* BaPbLaPO6 (space group F-43m): RPBE (remark: doubtful: the cell and its end members may not have kept one structure) Ba2LaPO6–Pb2LaPO6 mixing energy (Fm-3m endmembers as reference) -2.238 meV atom⁻¹